formula & symmetry & theory & K_0 [GPa] \\
\hline
Mg2Fe3GeSi2N8 & P-4 & r2SCAN & 184 \\